DFT results

| Crystal | Space group | Functional | Remark | Net moment [μB per atom] |
|---|---|---|---|---|
| tetragonal Co₃Nb₅ | P4/mmm | DFT-r2SCAN | the magnetic order is undecided | 0.7 |